DFT results

Calculations on LiTiO$_{2}$ (R3m) with LAK yield a N(E) within ~0.2 eV of E$_{F}$ of 0.398 states/eV per atom and an average band velocity magnitude at E$_{F}$ of 3.809 10⁵ m/s.
With r2SCAN+D3(BJ), we obtain for Ge$_{2}$SiC (P$\bar{6}$m2) a softest optical mode frequency at q = 0 (negative if unstable) of -191.3 1/cm.